Relaxed structures from a DFT study of these cases:
- S on Si's site with added H near the interface of SiO2 on Si(001)
- S on Si's site near the interface of SiO2 on Si(001)

They can include metastable forms and reference structures, such as a clean host or a free molecule. Learned potentials proposed many of the starting structures, and made any amorphous part.

A periodic cell (H7O86SSi165, charge +1), relaxed in r2SCAN:
259
Lattice="12.1738 0 0 0 12.1738 0 -0.3008 0.1299 29.8115" pbc="T T T"
O 0.981 8.338 -0.002
O 5.99 6.079 0.105
Si 9.377 11.257 0.107
O 3.827 1.397 0.21
Si 2.476 8.957 0.404
Si 2.278 0.931 0.534
O 10.438 10.096 0.469
Si 4.501 5.559 0.637
Si 11.742 7.685 0.62
Si 7.133 10.575 0.626
Si 5.303 1.933 0.697
Si 11.927 3.917 0.718
Si 7.478 6.627 0.668
Si 9.58 3.293 0.882
O 9.901 0.309 1.011
Si 2.342 10.991 1.678
Si 3.538 7.35 1.821
Si 6.133 0.091 1.918
Si 1.136 2.446 1.938
Si 7.224 8.6 1.929
Si 10.927 9.441 1.913
Si 8.438 4.977 2.024
Si 12.125 5.877 1.968
Si 4.841 3.747 2.071
Si 9.683 1.406 2.209
Si 4.194 11.572 3.14
Si 1.784 6.651 3.25
Si 5.346 8.021 3.234
Si 0.533 10.429 3.155
Si 2.936 3.152 3.307
Si 9.062 9.11 3.323
Si 7.825 0.705 3.424
Si 11.605 1.794 3.436
Si 6.669 4.301 3.398
Si 10.274 5.567 3.371
Si 1.146 8.562 4.531
Si 3.565 1.234 4.552
Si 6.018 6.193 4.633
Si 4.778 9.817 4.622
Si 10.908 3.692 4.675
Si 2.387 4.93 4.713
Si 9.681 7.357 4.743
Si 8.469 10.982 4.661
Si -0.028 12.123 4.713
Si 7.234 2.504 4.773
Si 1.797 0.624 6.009
Si 5.356 1.862 5.995
Si 0.545 4.32 6.036
Si 4.225 5.543 6.026
Si 7.833 6.749 6.042
Si 11.545 7.986 6.007
Si 2.95 9.172 5.959
Si 6.625 10.385 5.999
Si 10.285 11.579 6.045
Si 9.102 3.086 6.058
Si 6.02 0.055 7.342
Si 9.699 1.258 7.398
Si 1.163 2.471 7.361
Si 4.798 3.692 7.37
Si 8.473 4.913 7.386
Si -0.047 6.151 7.377
Si 3.592 7.372 7.36
Si 7.246 8.573 7.392
Si 10.903 9.771 7.407
Si 2.379 10.982 7.368
Si 7.845 0.656 8.716
Si 2.972 3.095 8.732
Si 6.647 4.274 8.715
Si 10.303 5.536 8.739
Si 1.777 6.744 8.73
Si 5.422 7.961 8.732
Si 0.549 10.41 8.747
Si 4.207 11.622 8.699
Si 11.523 1.888 8.755
Si 9.078 9.155 8.774
Si 4.85 9.828 10.041
Si -0.058 0.067 10.111
Si 3.576 1.261 10.082
Si 7.246 2.47 10.098
Si 10.917 3.73 10.129
Si 2.401 4.926 10.1
Si 6.052 6.102 10.062
Si 9.683 7.304 10.141
Si 1.167 8.568 10.078
Si 8.461 11.018 10.084
Si 3.025 9.219 11.343
Si 5.399 1.862 11.439
Si 4.252 5.495 11.434
Si 6.639 10.425 11.443
Si 10.273 11.646 11.446
Si 1.759 0.664 11.477
Si 9.065 3.109 11.462
Si 0.619 4.298 11.505
Si 7.838 6.691 11.487
Si 11.532 7.962 11.473
Si 3.768 7.441 12.633
Si 6.003 0.066 12.82
Si 9.668 1.3 12.821
Si 4.79 3.66 12.831
Si 12.003 6.074 12.832
Si 7.252 8.581 12.759
Si 10.837 9.789 12.767
Si 2.365 10.96 12.756
Si 1.157 2.465 12.899
Si 8.37 4.849 12.896
H 2.61 7.111 13.47
Si 5.454 8.021 14.125
Si 9.014 9.216 14.13
Si 0.524 10.287 14.061
Si 4.146 11.586 14.131
Si 7.819 0.758 14.167
Si 11.473 1.871 14.226
Si 10.234 5.466 14.2
Si 3.012 3.041 14.255
Si 6.534 4.219 14.284
S 0.987 6.432 14.815
Si 9.683 7.393 15.444
Si 8.351 11.076 15.447
Si -0.114 12.104 15.43
Si 5.956 6.184 15.46
Si 4.787 9.788 15.522
Si 3.566 1.123 15.649
Si 10.868 3.682 15.65
Si 0.96 8.536 15.63
Si 2.408 4.831 15.7
Si 7.116 2.391 15.759
Si 7.905 6.59 16.667
Si 10.25 11.431 16.749
Si 2.864 9.279 16.785
Si 6.423 10.93 16.799
Si 1.758 12.24 16.81
Si 8.842 3.546 16.914
Si 5.513 1.053 17.024
Si 0.589 4.239 17.018
Si 4.265 5.637 16.979
Si 11.163 8.456 16.961
O 8.259 5.065 17.142
O 2.263 10.732 17.211
O 10.642 9.947 17.333
H 4.669 4.327 17.58
O 0.381 5.687 17.724
H 10.039 0.187 17.889
O 7.824 7.628 17.918
O 0.933 3.202 18.216
O 3.066 8.411 18.167
O 6.862 10.156 18.19
O 1.306 0.642 18.263
O 9.191 3.093 18.445
O 11.309 7.803 18.441
Si 4.133 7.292 18.69
Si 7.015 8.675 18.84
Si 11.669 6.309 18.921
O 10.314 5.458 19.047
O 5.525 8.064 18.985
Si 1.558 1.999 19.094
Si 4.583 1.341 19.232
O 3.166 2.181 19.253
Si 9.638 4.114 19.637
O 4.3 12.009 19.805
O 3.693 6.692 20.147
O 5.599 2.134 20.213
O 0.392 6.32 20.237
O 7.828 8.805 20.22
O 0.772 1.894 20.5
O 10.766 3.374 20.484
O 8.366 4.579 20.483
H 2.112 10.99 20.59
O 6.041 5.701 20.815
O 7.983 1.487 21.097
H 2.395 7.958 21.145
O 8.664 11.151 21.114
Si 3.439 11.377 21.061
O 10.561 0.847 21.166
Si 11.518 2.161 21.217
Si 4.677 6.335 21.418
Si 6.527 2.025 21.539
Si 8.103 9.698 21.547
Si 7.235 4.907 21.564
Si 9.073 0.432 21.666
Si 0.523 6.934 21.723
O 4.19 10.085 21.678
O 1.711 8.023 21.817
O 11.305 7.652 22.088
O 3.325 0.344 22.204
O 6.68 3.508 22.167
O 5.032 7.689 22.207
O 3.967 5.227 22.346
O 6.7 9.801 22.326
O 9.194 9.06 22.529
O 5.84 1.048 22.641
Si 5.212 9.248 22.599
O 11.753 2.648 22.737
O 0.757 5.66 22.686
O 7.754 5.841 22.779
Si 4.315 1.12 23.217
O 3.882 2.67 23.18
O 9.965 4.595 23.202
O 8.988 0.501 23.28
Si 10.376 8.252 23.251
Si 3.851 4.214 23.608
Si 10.97 3.512 23.864
Si 8.94 5.661 23.87
O 9.706 7.056 24.122
Si 1.053 5.283 24.221
O 11.282 9.157 24.247
O 4.958 9.425 24.195
O 2.431 4.471 24.322
O 11.271 0.249 24.473
Si 9.813 0.93 24.596
O 4.229 0.431 24.683
O 10.038 2.523 24.733
O 5.024 4.5 24.694
O -0.122 4.302 24.769
O 1.674 12 24.966
O 1.118 6.646 25.067
O 4.809 7.045 25.126
O 8.377 5.107 25.268
Si 5.426 8.503 25.45
O 7.053 8.498 25.596
Si 0.2 12.171 25.615
Si 3.067 12.273 25.763
O 9.031 0.449 25.9
Si 4.936 5.618 25.865
Si 11.17 9.39 25.856
O 9.575 9.44 26.103
O -0.26 10.767 26.318
Si 1.103 7.377 26.506
O 2.251 8.518 26.512
O 0.3 1.335 26.569
Si 8.059 9.267 26.619
O 2.9 1.4 26.724
Si 7.743 5.07 26.746
O 11.853 8.147 26.66
O 3.293 11.004 26.731
O 3.659 5.275 26.773
O 6.271 5.736 26.758
O 7.434 10.749 26.828
O 4.811 8.972 26.876
O 7.46 3.544 27.179
Si 8.258 12.092 27.191
Si 3.318 9.478 27.255
Si 1.552 1.938 27.454
O 1.748 3.557 27.619
O 1.372 6.216 27.626
O 7.253 1.029 27.778
Si 2.47 5.015 27.824
O 8.73 5.87 27.758
O 8.162 8.466 28.018
Si 7.286 2.517 28.404
O 9.323 11.732 28.354
Si 8.744 7.152 28.783
O 3.032 9.386 28.847
O 1.276 1.214 28.882
H -0.148 4.285 29.121
O 5.898 2.634 29.247
H 6.04 10.487 29.198
O 8.569 2.796 29.343
O 3.167 5.154 29.284
O 10.275 7.427 29.314

A periodic cell (H7O86SSi165, charge +1), relaxed in r2SCAN:
259
Lattice="12.1738 0 0 0 12.1738 0 -0.3008 0.1299 29.8115" pbc="T T T"
O 0.965 8.337 0.003
O 5.969 6.085 0.1
Si 9.359 11.262 0.108
O 3.802 1.405 0.209
Si 2.459 8.961 0.401
Si 2.252 0.938 0.53
O 10.411 10.093 0.471
Si 4.482 5.564 0.635
Si 11.727 7.686 0.629
Si 7.113 10.58 0.621
Si 5.282 1.938 0.687
Si 11.901 3.925 0.72
Si 7.459 6.629 0.663
Si 9.555 3.295 0.883
O 9.885 0.306 1.022
Si 2.316 10.998 1.671
Si 3.516 7.353 1.82
Si 6.109 0.095 1.911
Si 1.109 2.453 1.939
Si 7.202 8.603 1.923
Si 10.904 9.443 1.916
Si 8.412 4.979 2.028
Si 12.099 5.878 1.981
Si 4.82 3.75 2.065
Si 9.659 1.409 2.213
Si 4.166 11.581 3.13
Si 5.324 8.026 3.231
Si 0.509 10.436 3.154
Si 2.913 3.161 3.303
Si 1.762 6.657 3.253
Si 9.035 9.111 3.325
Si 7.797 0.707 3.423
Si 11.576 1.806 3.443
Si 6.642 4.3 3.402
Si 10.243 5.571 3.381
Si 3.54 1.242 4.546
Si 1.119 8.568 4.532
Si 5.991 6.196 4.631
Si 4.742 9.826 4.61
Si 10.867 3.698 4.692
Si 2.36 4.936 4.715
Si 8.435 10.982 4.66
Si 12.12 12.131 4.711
Si 7.202 2.499 4.78
Si 9.647 7.361 4.753
Si 1.775 0.634 6
Si 5.325 1.858 6.005
Si 0.515 4.326 6.038
Si 4.2 5.549 6.027
Si 11.517 7.995 6.01
Si 2.925 9.179 5.959
Si 6.579 10.393 5.992
Si 10.254 11.586 6.036
Si 9.054 3.09 6.08
Si 7.795 6.753 6.052
Si 5.981 0.048 7.361
Si 9.666 1.252 7.403
Si 1.14 2.475 7.357
Si 4.775 3.699 7.369
Si 8.415 4.921 7.415
Si 12.091 6.155 7.379
Si 3.562 7.375 7.363
Si 7.179 8.582 7.385
Si 10.87 9.785 7.403
Si 2.356 10.995 7.36
Si 7.81 0.659 8.728
Si 11.498 1.889 8.744
Si 2.958 3.095 8.722
Si 10.262 5.543 8.741
Si 1.747 6.747 8.727
Si 9.011 9.185 8.731
Si 0.524 10.442 8.733
Si 4.168 11.607 8.727
Si 6.583 4.291 8.766
Si 5.376 7.953 8.763
Si 1.108 8.584 10.044
Si -0.069 0.09 10.121
Si 3.573 1.276 10.084
Si 7.234 2.477 10.114
Si 10.903 3.726 10.117
Si 2.369 4.916 10.088
Si 9.571 7.34 10.078
Si 4.789 9.8 10.088
Si 8.418 11.015 10.094
Si 5.959 6.111 10.151
Si 11.403 8.024 11.349
Si 2.927 9.205 11.386
Si 10.243 11.667 11.436
Si 1.76 0.722 11.481
Si 5.401 1.855 11.451
Si 9.071 3.116 11.464
Si 0.598 4.306 11.485
Si 4.133 5.468 11.547
Si 7.8 6.688 11.508
Si 6.597 10.398 11.466
Si 12.022 6.203 12.652
Si 10.781 9.808 12.744
Si 9.689 1.319 12.829
Si 3.506 7.409 12.771
Si 7.12 8.525 12.798
Si 2.334 11.007 12.75
Si 6.009 12.227 12.834
Si 1.223 2.527 12.945
Si 4.831 3.622 12.894
Si 8.473 4.878 12.911
S 1.539 6.987 13.906
Si 0.462 10.424 14.036
Si 8.948 9.202 14.105
Si 4.169 11.491 14.123
Si 7.849 0.745 14.174
Si 11.512 1.933 14.219
Si 10.391 5.536 14.19
Si 5.314 7.903 14.234
Si 6.629 4.208 14.297
Si 3.129 2.906 14.366
Si 9.705 7.416 15.408
Si 1.05 8.617 15.401
Si 8.388 11.06 15.449
H 2.7 5.816 15.473
Si -0.088 12.201 15.452
Si 11.01 3.75 15.64
Si 5.992 6.095 15.55
Si 4.825 9.761 15.566
Si 3.631 0.969 15.666
Si 7.201 2.382 15.775
Si 2.87 4.48 16.072
Si 7.969 6.593 16.668
Si 2.885 9.21 16.741
Si 10.311 11.406 16.732
Si 11.283 8.409 16.81
Si 6.481 10.923 16.814
Si 8.962 3.566 16.901
Si 1.797 12.151 16.853
Si 5.574 1.033 17.035
Si 0.774 4.188 17.039
O 8.362 5.076 17.136
O 10.84 9.922 17.191
Si 4.659 5.322 17.328
O 2.206 10.609 17.256
O 0.566 5.67 17.674
O 7.853 7.612 17.933
H 10.057 12.229 17.943
O 3.095 8.184 18.007
H 5.503 4.364 18.097
O 6.941 10.157 18.2
O 1.363 0.576 18.302
O 0.843 3.126 18.273
O 11.465 7.777 18.293
O 9.306 3.107 18.432
Si 4.218 7.208 18.693
Si 11.822 6.307 18.843
Si 7.048 8.672 18.849
O 10.472 5.446 18.994
O 5.534 8.12 18.973
Si 1.567 1.952 19.116
Si 4.597 1.339 19.226
O 3.178 2.182 19.227
Si 9.747 4.14 19.617
O 4.309 12.006 19.798
O 5.597 2.135 20.219
O 0.49 6.381 20.194
O 3.744 6.732 20.188
O 7.845 8.794 20.24
O 8.462 4.648 20.432
O 0.811 1.844 20.538
O 10.827 3.389 20.517
H 2.138 10.983 20.618
O 6.107 5.732 20.8
O 7.99 1.45 21.055
O 8.721 11.131 21.138
Si 3.47 11.375 21.07
O 10.579 0.853 21.16
Si 11.554 2.151 21.235
H 2.47 7.965 21.196
Si 4.746 6.352 21.432
Si 6.559 2.03 21.521
Si 7.317 4.931 21.52
Si 8.134 9.688 21.564
Si 9.095 0.432 21.661
Si 0.575 6.955 21.7
O 4.229 10.085 21.683
O 1.763 8.038 21.845
O 6.767 3.523 22.106
O 11.35 7.665 22.064
O 3.372 0.35 22.206
O 5.103 7.696 22.237
O 4.044 5.229 22.346
O 6.736 9.827 22.348
O 9.21 9.021 22.542
Si 5.251 9.261 22.616
O 5.878 1.085 22.655
O 0.782 5.663 22.652
O 11.786 2.619 22.762
O 7.814 5.847 22.758
Si 4.349 1.135 23.223
O 3.905 2.682 23.186
O 9.986 4.559 23.21
Si 10.418 8.234 23.241
O 8.999 0.549 23.273
Si 3.89 4.226 23.609
Si 11.007 3.498 23.879
Si 8.979 5.647 23.867
O 9.778 7.025 24.117
Si 1.079 5.302 24.192
O 11.305 9.155 24.24
O 4.976 9.437 24.208
O 2.467 4.509 24.305
O 11.273 0.225 24.466
Si 9.828 0.934 24.6
O 4.247 0.444 24.689
O 5.055 4.501 24.706
O 10.09 2.518 24.774
O -0.081 4.313 24.756
O 1.13 6.668 25.035
O 1.688 11.999 24.958
O 4.806 7.05 25.137
O 8.389 5.115 25.264
Si 5.432 8.505 25.46
O 7.06 8.493 25.601
Si 0.211 12.163 25.605
Si 11.18 9.387 25.849
Si 3.078 12.277 25.76
O 9.033 0.445 25.893
Si 4.95 5.622 25.874
O 9.584 9.437 26.094
O -0.245 10.76 26.315
Si 1.112 7.381 26.484
O 2.258 8.524 26.502
O 0.304 1.331 26.553
Si 8.069 9.266 26.616
O 2.901 1.399 26.727
Si 7.752 5.073 26.741
O 11.86 8.142 26.652
O 3.303 11.007 26.728
O 3.677 5.261 26.782
O 6.286 5.753 26.762
O 7.442 10.746 26.825
O 4.816 8.973 26.887
O 7.456 3.549 27.172
Si 8.256 12.096 27.185
Si 3.319 9.482 27.253
Si 1.547 1.937 27.446
O 1.743 3.556 27.61
O 1.378 6.214 27.597
O 7.244 1.032 27.762
Si 2.47 5.012 27.814
O 8.738 5.866 27.761
O 8.169 8.468 28.017
Si 7.27 2.519 28.394
O 9.314 11.745 28.358
Si 8.738 7.15 28.783
O 3.016 9.39 28.844
O 1.256 1.222 28.876
H -0.169 4.301 29.125
O 5.876 2.631 29.232
H 6.024 10.491 29.191
O 8.544 2.796 29.346
O 3.147 5.157 29.284
O 10.265 7.424 29.323

A periodic cell (H7O86SSi165, charge +2, net moment 1 μB), relaxed in r2SCAN:
259
Lattice="12.1738 0 0 0 12.1738 0 -0.3008 0.1299 29.8115" pbc="T T T"
O 0.974 8.331 0.003
O 5.976 6.077 0.101
Si 9.365 11.255 0.105
O 3.809 1.396 0.214
Si 2.467 8.956 0.401
Si 2.259 0.931 0.53
O 10.415 10.084 0.469
Si 4.489 5.558 0.634
Si 11.736 7.68 0.626
Si 7.118 10.574 0.617
Si 5.29 1.929 0.688
Si 11.907 3.916 0.72
Si 7.466 6.623 0.661
Si 9.561 3.286 0.882
O 9.891 0.295 1.027
Si 2.323 10.99 1.671
Si 3.522 7.346 1.82
Si 6.115 0.086 1.913
Si 1.113 2.443 1.94
Si 7.207 8.597 1.921
Si 10.908 9.435 1.913
Si 8.417 4.97 2.026
Si 12.105 5.871 1.979
Si 4.825 3.743 2.065
Si 9.663 1.401 2.213
Si 4.173 11.57 3.132
Si 5.33 8.018 3.23
Si 0.514 10.427 3.15
Si 2.918 3.151 3.303
Si 1.767 6.648 3.251
Si 9.04 9.103 3.323
Si 7.801 0.698 3.425
Si 11.581 1.797 3.444
Si 6.646 4.291 3.403
Si 10.248 5.563 3.378
Si 3.544 1.231 4.547
Si 1.122 8.559 4.528
Si 5.994 6.188 4.631
Si 4.749 9.815 4.613
Si 10.871 3.69 4.689
Si 2.363 4.926 4.714
Si 8.44 10.973 4.661
Si -0.049 12.119 4.708
Si 7.204 2.489 4.782
Si 9.65 7.353 4.751
Si 1.778 0.622 6
Si 5.326 1.844 6.008
Si 0.518 4.316 6.036
Si 4.202 5.539 6.025
Si 11.521 7.986 6.008
Si 2.926 9.167 5.955
Si 6.587 10.38 5.997
Si 10.262 11.574 6.034
Si 9.059 3.082 6.077
Si 7.799 6.745 6.051
Si 9.675 1.242 7.394
Si 1.14 2.465 7.355
Si 4.775 3.688 7.367
Si 8.419 4.915 7.412
Si 12.093 6.146 7.376
Si 3.563 7.365 7.36
Si 7.191 8.569 7.393
Si 10.872 9.773 7.404
Si 2.354 10.979 7.359
Si 5.98 12.204 7.366
Si 7.822 0.641 8.714
Si 11.5 1.879 8.745
Si 2.957 3.084 8.72
Si 10.266 5.534 8.74
Si 1.747 6.739 8.725
Si 9.026 9.166 8.748
Si 0.524 10.427 8.736
Si 4.162 11.582 8.732
Si 6.587 4.28 8.758
Si 5.377 7.945 8.758
Si -0.074 0.076 10.12
Si 3.566 1.258 10.075
Si 7.25 2.46 10.091
Si 10.902 3.72 10.116
Si 2.369 4.908 10.084
Si 5.964 6.105 10.138
Si 9.596 7.318 10.103
Si 1.106 8.57 10.05
Si 4.78 9.774 10.103
Si 8.419 11.004 10.092
Si 5.421 1.819 11.41
Si 11.432 8 11.393
Si 2.911 9.177 11.409
Si 10.241 11.651 11.439
Si 1.755 0.703 11.48
Si 9.069 3.106 11.459
Si 0.596 4.306 11.485
Si 4.138 5.462 11.531
Si 7.797 6.682 11.504
Si 6.596 10.389 11.463
Si -0.116 6.176 12.716
Si 9.682 1.309 12.823
Si 4.867 3.597 12.821
Si 3.512 7.379 12.795
Si 7.13 8.525 12.792
Si 10.778 9.793 12.755
Si 2.33 10.995 12.758
Si 6.006 12.216 12.83
Si 1.214 2.523 12.928
Si 8.457 4.869 12.9
Si 0.464 10.391 14.038
S 1.607 6.843 14.09
Si 8.942 9.195 14.117
Si 4.159 11.506 14.128
Si 7.841 0.738 14.172
Si 11.51 1.904 14.216
Si 10.356 5.543 14.194
Si 5.315 7.931 14.217
Si 3.171 2.88 14.276
Si 6.611 4.193 14.282
Si 9.674 7.405 15.437
Si 1.038 8.599 15.443
Si 5.969 6.104 15.509
Si 8.373 11.057 15.452
Si -0.107 12.171 15.453
Si 10.829 3.696 15.613
Si 3.095 4.778 15.636
Si 4.806 9.767 15.576
Si 3.614 0.995 15.677
Si 7.136 2.359 15.768
H 1.584 4.31 15.994
Si 7.925 6.58 16.689
Si 10.286 11.408 16.741
Si 11.254 8.413 16.834
Si 2.864 9.244 16.767
Si 6.468 10.921 16.816
Si 1.772 12.181 16.844
Si 8.834 3.537 16.931
Si 5.549 1.019 17.045
Si 0.445 4.192 17.064
O 8.268 5.058 17.172
O 10.808 9.923 17.21
Si 4.564 5.438 17.295
O 2.21 10.655 17.263
O 0.536 5.688 17.646
O 7.795 7.605 17.941
H 10.043 12.246 17.944
H 5.236 4.311 18.003
O 3.055 8.254 18.066
O 0.971 3.168 18.169
O 6.939 10.167 18.202
O 1.331 0.614 18.288
O 11.438 7.789 18.321
O 9.242 3.092 18.447
Si 4.181 7.283 18.734
O 10.464 5.409 18.921
Si 11.793 6.318 18.851
Si 7.034 8.69 18.868
O 5.51 8.163 19.006
Si 1.592 1.977 19.099
Si 4.609 1.328 19.242
O 3.195 2.181 19.231
Si 9.71 4.144 19.61
O 4.311 11.998 19.805
O 5.617 2.131 20.213
O 0.459 6.343 20.196
O 3.726 6.737 20.202
O 7.854 8.802 20.241
O 8.454 4.701 20.425
O 0.802 1.926 20.495
O 10.81 3.405 20.489
H 2.132 11 20.627
O 6.09 5.735 20.795
O 10.593 0.868 21.141
O 8.008 1.461 21.055
O 8.734 11.139 21.128
Si 3.466 11.378 21.085
Si 11.546 2.179 21.222
H 2.454 7.97 21.201
Si 4.739 6.357 21.449
Si 6.574 2.033 21.524
Si 7.306 4.949 21.524
Si 8.138 9.702 21.568
Si 9.112 0.437 21.657
Si 0.553 6.953 21.7
O 4.216 10.084 21.695
O 1.708 8.072 21.8
O 6.777 3.53 22.096
O 11.318 7.641 22.055
O 3.381 0.364 22.207
O 5.104 7.706 22.235
O 6.731 9.846 22.332
O 4.036 5.238 22.358
O 9.207 9.033 22.549
Si 5.253 9.27 22.624
O 5.89 1.088 22.654
O 11.78 2.65 22.742
O 0.802 5.673 22.651
O 7.799 5.864 22.761
Si 4.362 1.141 23.23
O 3.921 2.687 23.181
O 9.97 4.569 23.202
Si 10.409 8.233 23.246
O 9.021 0.547 23.266
Si 3.89 4.226 23.621
Si 10.997 3.514 23.873
Si 8.965 5.654 23.871
O 9.762 7.031 24.124
Si 1.083 5.305 24.197
O 11.316 9.145 24.231
O 4.99 9.441 24.214
O 2.461 4.492 24.307
O 11.294 0.238 24.456
Si 9.844 0.934 24.598
O 4.262 0.448 24.691
O -0.093 4.33 24.748
O 5.055 4.505 24.711
O 10.091 2.523 24.762
O 1.146 6.67 25.038
O 1.705 12.002 24.956
O 4.817 7.052 25.134
O 8.376 5.112 25.261
Si 5.445 8.505 25.467
O 7.072 8.49 25.601
Si 0.227 12.165 25.599
Si 11.192 9.386 25.842
Si 3.092 12.277 25.764
O 9.051 0.441 25.889
Si 4.952 5.627 25.88
O 9.595 9.436 26.083
O -0.234 10.761 26.301
Si 1.122 7.382 26.489
O 2.27 8.522 26.507
O 0.317 1.33 26.55
O 11.87 8.144 26.648
Si 8.083 9.265 26.614
O 2.914 1.399 26.73
Si 7.75 5.072 26.745
O 3.317 11.005 26.729
O 3.674 5.271 26.778
O 6.286 5.755 26.771
O 7.455 10.745 26.819
O 4.829 8.971 26.893
O 7.456 3.549 27.176
Si 8.269 12.094 27.181
Si 3.332 9.481 27.258
Si 1.557 1.936 27.447
O 1.749 3.556 27.61
O 1.378 6.213 27.601
O 7.255 1.03 27.755
Si 2.472 5.013 27.816
O 8.744 5.865 27.757
O 8.186 8.469 28.015
Si 7.276 2.513 28.393
O 9.323 11.743 28.357
Si 8.748 7.147 28.78
O 3.027 9.39 28.849
O 1.265 1.22 28.876
H -0.16 4.289 29.126
O 5.885 2.62 29.235
H 6.025 10.485 29.19
O 8.552 2.789 29.344
O 3.153 5.154 29.284
O 10.275 7.414 29.321
